substrate-free HfO2 film 4 cation layers thick, cut parallel to the (100) plane of the antipolar Pbca crystal, indexed on a 10.0 × 5.2 × 5.0 Å cell, bare | r2SCAN+rVV10 (remark: not checked against measurements; it may have no barrier to the lower form; only metastable; the k-mesh can miss a band edge) | ionisation energy (mean of both faces) 7.45 eV | electron affinity (mean of both faces) 3.14 eV | calculated band gap (counting any surface states) 4.31 eV
isolated slab with 8 metal-atom layers built from bulk P21/c ZrO2 in the (011) orientation, at +3% biaxial strain, bare | one-shot HSE06 on r2SCAN+rVV10 orbitals and geometries (remark: this method missed its lab check; the k-mesh can miss a band edge) | ionisation energy (from the bulk band edge, mean of both faces) 6.92 eV